Simulation summary

gaseous In(hfac), name: (hexafluoroacetylacetonato)indium by binary-encounter-Bethe (BEB) theory on G0W0 levels//ωB97X-D3(BJ) (remark: not checked against measurements) -> electron-impact ionization rate coefficient (Maxwellian electrons, kT = 2 eV) 3.3e-16 m³/s, electron-impact ionization rate coefficient (Maxwellian electrons, kT = 3 eV) 2.7e-15 m³/s, electron-impact ionization rate coefficient (Maxwellian electrons, kT = 5 eV) 1.9e-14 m³/s, electron-impact ionization rate coefficient (Maxwellian electrons, kT = 10 eV) 1.1e-13 m³/s
gaseous YCp, name: (cyclopentadienyl)yttrium by binary-encounter-Bethe (BEB) theory on G0W0 levels//ωB97X-D3(BJ) (remark: not checked against measurements; a ground state's spin is unsure) -> electron-impact ionization rate coefficient (Maxwellian electrons, kT = 2 eV) 5.4e-15 m³/s, electron-impact ionization rate coefficient (Maxwellian electrons, kT = 3 eV) 1.9e-14 m³/s, electron-impact ionization rate coefficient (Maxwellian electrons, kT = 5 eV) 6.3e-14 m³/s, electron-impact ionization rate coefficient (Maxwellian electrons, kT = 10 eV) 2e-13 m³/s
gaseous AsO2Br, name: bromodioxoarsenic by binary-encounter-Bethe (BEB) theory on G0W0 levels//ωB97X-D3(BJ) (remark: not checked against measurements) -> electron-impact ionization rate coefficient (Maxwellian electrons, kT = 2 eV) 1.3e-16 m³/s, electron-impact ionization rate coefficient (Maxwellian electrons, kT = 3 eV) 1.4e-15 m³/s, electron-impact ionization rate coefficient (Maxwellian electrons, kT = 5 eV) 1.1e-14 m³/s, electron-impact ionization rate coefficient (Maxwellian electrons, kT = 10 eV) 6.2e-14 m³/s
gaseous Ru(CO)(tBu-dad), name: carbonyl(1,4-di-tert-butyl-1,4-diazabutadiene)ruthenium by binary-encounter-Bethe (BEB) theory on G0W0 levels//ωB97X-D3(BJ) (remark: not checked against measurements; a ground state's spin is unsure) -> electron-impact ionization rate coefficient (Maxwellian electrons, kT = 2 eV) 2.9e-15 m³/s, electron-impact ionization rate coefficient (Maxwellian electrons, kT = 3 eV) 1.5e-14 m³/s, electron-impact ionization rate coefficient (Maxwellian electrons, kT = 5 eV) 7.4e-14 m³/s, electron-impact ionization rate coefficient (Maxwellian electrons, kT = 10 eV) 3.3e-13 m³/s
gaseous GaI, name: gallium monoiodide by binary-encounter-Bethe (BEB) theory on G0W0 levels//ωB97X-D3(BJ) (remark: not checked against measurements) -> electron-impact ionization rate coefficient (Maxwellian electrons, kT = 2 eV) 7.3e-16 m³/s, electron-impact ionization rate coefficient (Maxwellian electrons, kT = 3 eV) 4.7e-15 m³/s, electron-impact ionization rate coefficient (Maxwellian electrons, kT = 5 eV) 2.3e-14 m³/s, electron-impact ionization rate coefficient (Maxwellian electrons, kT = 10 eV) 9.3e-14 m³/s
gaseous Al(NCO)2, name: bis(isocyanato)aluminium by binary-encounter-Bethe (BEB) theory on G0W0 levels//ωB97X-D3(BJ) (remark: not checked against measurements) -> electron-impact ionization rate coefficient (Maxwellian electrons, kT = 2 eV) 2.5e-16 m³/s, electron-impact ionization rate coefficient (Maxwellian electrons, kT = 3 eV) 2.1e-15 m³/s, electron-impact ionization rate coefficient (Maxwellian electrons, kT = 5 eV) 1.4e-14 m³/s, electron-impact ionization rate coefficient (Maxwellian electrons, kT = 10 eV) 7.4e-14 m³/s
gaseous ZrCl3(NEt2), name: trichloro(diethylamido)zirconium by binary-encounter-Bethe (BEB) theory on G0W0 levels//ωB97X-D3(BJ) (remark: not checked against measurements) -> electron-impact ionization rate coefficient (Maxwellian electrons, kT = 2 eV) 5.5e-16 m³/s, electron-impact ionization rate coefficient (Maxwellian electrons, kT = 3 eV) 5.1e-15 m³/s, electron-impact ionization rate coefficient (Maxwellian electrons, kT = 5 eV) 3.6e-14 m³/s, electron-impact ionization rate coefficient (Maxwellian electrons, kT = 10 eV) 2e-13 m³/s
gaseous PCl2(NiPr2), name: dichloro(diisopropylamino)phosphine by binary-encounter-Bethe (BEB) theory on Hartree-Fock orbitals with an ωB97M-V threshold (remark: not checked against measurements) -> electron-impact ionization rate coefficient (Maxwellian electrons, kT = 2 eV) 5.2e-16 m³/s, electron-impact ionization rate coefficient (Maxwellian electrons, kT = 3 eV) 4.4e-15 m³/s, electron-impact ionization rate coefficient (Maxwellian electrons, kT = 5 eV) 3.1e-14 m³/s, electron-impact ionization rate coefficient (Maxwellian electrons, kT = 10 eV) 1.7e-13 m³/s
gaseous Mn(OH)(acac), name: (acetylacetonato)(hydroxo)manganese by binary-encounter-Bethe (BEB) theory on Hartree-Fock orbitals with an ωB97M-V threshold (remark: not checked against measurements) -> electron-impact ionization rate coefficient (Maxwellian electrons, kT = 2 eV) 3.4e-16 m³/s, electron-impact ionization rate coefficient (Maxwellian electrons, kT = 3 eV) 2.7e-15 m³/s, electron-impact ionization rate coefficient (Maxwellian electrons, kT = 5 eV) 1.8e-14 m³/s, electron-impact ionization rate coefficient (Maxwellian electrons, kT = 10 eV) 1e-13 m³/s
gaseous AsI3, name: arsenic triiodide by binary-encounter-Bethe (BEB) theory on G0W0 levels//ωB97X-D3(BJ) (remark: not checked against measurements) -> electron-impact ionization rate coefficient (Maxwellian electrons, kT = 2 eV) 1.3e-15 m³/s, electron-impact ionization rate coefficient (Maxwellian electrons, kT = 3 eV) 8.8e-15 m³/s, electron-impact ionization rate coefficient (Maxwellian electrons, kT = 5 eV) 4.7e-14 m³/s, electron-impact ionization rate coefficient (Maxwellian electrons, kT = 10 eV) 2e-13 m³/s
gaseous YI2, name: yttrium diiodide by binary-encounter-Bethe (BEB) theory on G0W0 levels//ωB97X-D3(BJ) (remark: not checked against measurements) -> electron-impact ionization rate coefficient (Maxwellian electrons, kT = 2 eV) 1.8e-15 m³/s, electron-impact ionization rate coefficient (Maxwellian electrons, kT = 3 eV) 9.8e-15 m³/s, electron-impact ionization rate coefficient (Maxwellian electrons, kT = 5 eV) 4.6e-14 m³/s, electron-impact ionization rate coefficient (Maxwellian electrons, kT = 10 eV) 1.7e-13 m³/s
gaseous GeMe(CF3), name: methyl(trifluoromethyl)germanium by binary-encounter-Bethe (BEB) theory on G0W0 levels//ωB97X-D3(BJ) (remark: not checked against measurements) -> electron-impact ionization rate coefficient (Maxwellian electrons, kT = 2 eV) 2.4e-16 m³/s, electron-impact ionization rate coefficient (Maxwellian electrons, kT = 3 eV) 1.9e-15 m³/s, electron-impact ionization rate coefficient (Maxwellian electrons, kT = 5 eV) 1.2e-14 m³/s, electron-impact ionization rate coefficient (Maxwellian electrons, kT = 10 eV) 6.8e-14 m³/s
gaseous SiF2(NHMe), name: difluoro(methylamido)silicon by binary-encounter-Bethe (BEB) theory on G0W0 levels//ωB97X-D3(BJ) (remark: not checked against measurements) -> electron-impact ionization rate coefficient (Maxwellian electrons, kT = 2 eV) 2.1e-16 m³/s, electron-impact ionization rate coefficient (Maxwellian electrons, kT = 3 eV) 1.6e-15 m³/s, electron-impact ionization rate coefficient (Maxwellian electrons, kT = 5 eV) 1.1e-14 m³/s, electron-impact ionization rate coefficient (Maxwellian electrons, kT = 10 eV) 6e-14 m³/s
gaseous TiClBr2, name: dibromochlorotitanium by binary-encounter-Bethe (BEB) theory on G0W0 levels//ωB97X-D3(BJ) (remark: not checked against measurements) -> electron-impact ionization rate coefficient (Maxwellian electrons, kT = 2 eV) 3.8e-16 m³/s, electron-impact ionization rate coefficient (Maxwellian electrons, kT = 3 eV) 3.5e-15 m³/s, electron-impact ionization rate coefficient (Maxwellian electrons, kT = 5 eV) 2.3e-14 m³/s, electron-impact ionization rate coefficient (Maxwellian electrons, kT = 10 eV) 1.2e-13 m³/s
gaseous Ni(CO)3(thf), name: tricarbonyl(tetrahydrofuran)nickel by binary-encounter-Bethe (BEB) theory on G0W0 levels//ωB97X-D3(BJ) (remark: not checked against measurements) -> electron-impact ionization rate coefficient (Maxwellian electrons, kT = 2 eV) 8.1e-16 m³/s, electron-impact ionization rate coefficient (Maxwellian electrons, kT = 3 eV) 5.1e-15 m³/s, electron-impact ionization rate coefficient (Maxwellian electrons, kT = 5 eV) 3e-14 m³/s, electron-impact ionization rate coefficient (Maxwellian electrons, kT = 10 eV) 1.6e-13 m³/s
gaseous SiMe3(tBu), name: (tert-butyl)trimethylsilane by binary-encounter-Bethe (BEB) theory on G0W0 levels//ωB97X-D3(BJ) (remark: not checked against measurements) -> electron-impact ionization rate coefficient (Maxwellian electrons, kT = 2 eV) 4.9e-16 m³/s, electron-impact ionization rate coefficient (Maxwellian electrons, kT = 3 eV) 4.5e-15 m³/s, electron-impact ionization rate coefficient (Maxwellian electrons, kT = 5 eV) 3.2e-14 m³/s, electron-impact ionization rate coefficient (Maxwellian electrons, kT = 10 eV) 1.7e-13 m³/s
gaseous Cr(CO)5(N2), name: pentacarbonyl(dinitrogen)chromium by binary-encounter-Bethe (BEB) theory on G0W0 levels//ωB97X-D3(BJ) (remark: not checked against measurements) -> electron-impact ionization rate coefficient (Maxwellian electrons, kT = 2 eV) 6.6e-16 m³/s, electron-impact ionization rate coefficient (Maxwellian electrons, kT = 3 eV) 4e-15 m³/s, electron-impact ionization rate coefficient (Maxwellian electrons, kT = 5 eV) 2.3e-14 m³/s, electron-impact ionization rate coefficient (Maxwellian electrons, kT = 10 eV) 1.3e-13 m³/s
gaseous AlMe3(CO), name: carbonyltrimethylaluminium by binary-encounter-Bethe (BEB) theory on G0W0 levels//ωB97X-D3(BJ) (remark: not checked against measurements) -> electron-impact ionization rate coefficient (Maxwellian electrons, kT = 2 eV) 4e-16 m³/s, electron-impact ionization rate coefficient (Maxwellian electrons, kT = 3 eV) 3.3e-15 m³/s, electron-impact ionization rate coefficient (Maxwellian electrons, kT = 5 eV) 2.2e-14 m³/s, electron-impact ionization rate coefficient (Maxwellian electrons, kT = 10 eV) 1.1e-13 m³/s
gaseous SnCl4(SMe2), name: tetrachloro(dimethyl sulfide)tin by binary-encounter-Bethe (BEB) theory on G0W0 levels//ωB97X-D3(BJ) (remark: not checked against measurements) -> electron-impact ionization rate coefficient (Maxwellian electrons, kT = 2 eV) 5.5e-16 m³/s, electron-impact ionization rate coefficient (Maxwellian electrons, kT = 3 eV) 5.2e-15 m³/s, electron-impact ionization rate coefficient (Maxwellian electrons, kT = 5 eV) 3.7e-14 m³/s, electron-impact ionization rate coefficient (Maxwellian electrons, kT = 10 eV) 1.9e-13 m³/s
gaseous AsH(NEt2)2, name: bis(diethylamino)arsine by binary-encounter-Bethe (BEB) theory on G0W0 levels//ωB97X-D3(BJ) (remark: not checked against measurements) -> electron-impact ionization rate coefficient (Maxwellian electrons, kT = 2 eV) 1.1e-15 m³/s, electron-impact ionization rate coefficient (Maxwellian electrons, kT = 3 eV) 7.9e-15 m³/s, electron-impact ionization rate coefficient (Maxwellian electrons, kT = 5 eV) 4.8e-14 m³/s, electron-impact ionization rate coefficient (Maxwellian electrons, kT = 10 eV) 2.4e-13 m³/s
gaseous SiCl2(SMe), name: dichloro(methanethiolato)silicon by binary-encounter-Bethe (BEB) theory on G0W0 levels//ωB97X-D3(BJ) (remark: not checked against measurements) -> electron-impact ionization rate coefficient (Maxwellian electrons, kT = 2 eV) 5.2e-16 m³/s, electron-impact ionization rate coefficient (Maxwellian electrons, kT = 3 eV) 4e-15 m³/s, electron-impact ionization rate coefficient (Maxwellian electrons, kT = 5 eV) 2.6e-14 m³/s, electron-impact ionization rate coefficient (Maxwellian electrons, kT = 10 eV) 1.3e-13 m³/s
gaseous GeH2(OMe), name: dihydrido(methoxo)germanium by binary-encounter-Bethe (BEB) theory on G0W0 levels//ωB97X-D3(BJ) (remark: not checked against measurements) -> electron-impact ionization rate coefficient (Maxwellian electrons, kT = 2 eV) 3.1e-16 m³/s, electron-impact ionization rate coefficient (Maxwellian electrons, kT = 3 eV) 2.2e-15 m³/s, electron-impact ionization rate coefficient (Maxwellian electrons, kT = 5 eV) 1.3e-14 m³/s, electron-impact ionization rate coefficient (Maxwellian electrons, kT = 10 eV) 6.7e-14 m³/s
gaseous InMe(NH3), name: ammine(methyl)indium by binary-encounter-Bethe (BEB) theory on G0W0 levels//ωB97X-D3(BJ) (remark: not checked against measurements) -> electron-impact ionization rate coefficient (Maxwellian electrons, kT = 2 eV) 1.4e-15 m³/s, electron-impact ionization rate coefficient (Maxwellian electrons, kT = 3 eV) 6.4e-15 m³/s, electron-impact ionization rate coefficient (Maxwellian electrons, kT = 5 eV) 2.7e-14 m³/s, electron-impact ionization rate coefficient (Maxwellian electrons, kT = 10 eV) 1e-13 m³/s
gaseous Co2(CO)8, name: dicobalt octacarbonyl by binary-encounter-Bethe (BEB) theory on Hartree-Fock orbitals with an ωB97M-V threshold (remark: not checked against measurements; its ionization threshold is unsure) -> electron-impact ionization rate coefficient (Maxwellian electrons, kT = 2 eV) 7.7e-16 m³/s, electron-impact ionization rate coefficient (Maxwellian electrons, kT = 3 eV) 4.2e-15 m³/s, electron-impact ionization rate coefficient (Maxwellian electrons, kT = 5 eV) 2.3e-14 m³/s
gaseous Mo(PMe3)2, name: bis(trimethylphosphine)molybdenum by binary-encounter-Bethe (BEB) theory on G0W0 levels//ωB97X-D3(BJ) (remark: not checked against measurements; G0W0's first level is far from the vertical ionization energy) -> electron-impact ionization rate coefficient (Maxwellian electrons, kT = 2 eV) 1.5e-14 m³/s, electron-impact ionization rate coefficient (Maxwellian electrons, kT = 3 eV) 4.4e-14 m³/s, electron-impact ionization rate coefficient (Maxwellian electrons, kT = 5 eV) 1.3e-13 m³/s, electron-impact ionization rate coefficient (Maxwellian electrons, kT = 10 eV) 4.2e-13 m³/s
gaseous Co(allyl)(CO), name: (allyl)(carbonyl)cobalt by binary-encounter-Bethe (BEB) theory on G0W0 levels//ωB97X-D3(BJ) (remark: not checked against measurements) -> electron-impact ionization rate coefficient (Maxwellian electrons, kT = 2 eV) 7.9e-16 m³/s, electron-impact ionization rate coefficient (Maxwellian electrons, kT = 3 eV) 4.5e-15 m³/s, electron-impact ionization rate coefficient (Maxwellian electrons, kT = 5 eV) 2.3e-14 m³/s, electron-impact ionization rate coefficient (Maxwellian electrons, kT = 10 eV) 1.1e-13 m³/s
gaseous GaHBr, name: bromohydridogallium by binary-encounter-Bethe (BEB) theory on G0W0 levels//ωB97X-D3(BJ) (remark: not checked against measurements) -> electron-impact ionization rate coefficient (Maxwellian electrons, kT = 2 eV) 4.1e-16 m³/s, electron-impact ionization rate coefficient (Maxwellian electrons, kT = 3 eV) 2.9e-15 m³/s, electron-impact ionization rate coefficient (Maxwellian electrons, kT = 5 eV) 1.6e-14 m³/s, electron-impact ionization rate coefficient (Maxwellian electrons, kT = 10 eV) 7.1e-14 m³/s
gaseous MoCl6, name: molybdenum hexachloride by binary-encounter-Bethe (BEB) theory on G0W0 levels//ωB97X-D3(BJ) (remark: not checked against measurements) -> electron-impact ionization rate coefficient (Maxwellian electrons, kT = 2 eV) 5.1e-16 m³/s, electron-impact ionization rate coefficient (Maxwellian electrons, kT = 3 eV) 4.9e-15 m³/s, electron-impact ionization rate coefficient (Maxwellian electrons, kT = 5 eV) 3.5e-14 m³/s, electron-impact ionization rate coefficient (Maxwellian electrons, kT = 10 eV) 1.9e-13 m³/s
gaseous GeCl3(NCO), name: trichloro(isocyanato)germane by binary-encounter-Bethe (BEB) theory on G0W0 levels//ωB97X-D3(BJ) (remark: not checked against measurements) -> electron-impact ionization rate coefficient (Maxwellian electrons, kT = 2 eV) 1.9e-16 m³/s, electron-impact ionization rate coefficient (Maxwellian electrons, kT = 3 eV) 2.2e-15 m³/s, electron-impact ionization rate coefficient (Maxwellian electrons, kT = 5 eV) 1.8e-14 m³/s, electron-impact ionization rate coefficient (Maxwellian electrons, kT = 10 eV) 1.1e-13 m³/s
gaseous Ru(CO)(PMe3), name: carbonyl(trimethylphosphine)ruthenium by binary-encounter-Bethe (BEB) theory on G0W0 levels//ωB97X-D3(BJ) (remark: not checked against measurements; a ground state's spin is unsure) -> electron-impact ionization rate coefficient (Maxwellian electrons, kT = 2 eV) 3.2e-15 m³/s, electron-impact ionization rate coefficient (Maxwellian electrons, kT = 3 eV) 1.4e-14 m³/s, electron-impact ionization rate coefficient (Maxwellian electrons, kT = 5 eV) 5.8e-14 m³/s, electron-impact ionization rate coefficient (Maxwellian electrons, kT = 10 eV) 2.3e-13 m³/s
gaseous W(CO)5(PMe3), name: pentacarbonyl(trimethylphosphine)tungsten by binary-encounter-Bethe (BEB) theory on Hartree-Fock orbitals with an ωB97M-V threshold (remark: not checked against measurements) -> electron-impact ionization rate coefficient (Maxwellian electrons, kT = 2 eV) 1.7e-15 m³/s, electron-impact ionization rate coefficient (Maxwellian electrons, kT = 3 eV) 8.8e-15 m³/s, electron-impact ionization rate coefficient (Maxwellian electrons, kT = 5 eV) 4.3e-14 m³/s, electron-impact ionization rate coefficient (Maxwellian electrons, kT = 10 eV) 2e-13 m³/s
gaseous AsH(NH2), name: amidohydridoarsenic by binary-encounter-Bethe (BEB) theory on G0W0 levels//ωB97X-D3(BJ) (remark: not checked against measurements) -> electron-impact ionization rate coefficient (Maxwellian electrons, kT = 2 eV) 5e-16 m³/s, electron-impact ionization rate coefficient (Maxwellian electrons, kT = 3 eV) 3e-15 m³/s, electron-impact ionization rate coefficient (Maxwellian electrons, kT = 5 eV) 1.5e-14 m³/s, electron-impact ionization rate coefficient (Maxwellian electrons, kT = 10 eV) 6.4e-14 m³/s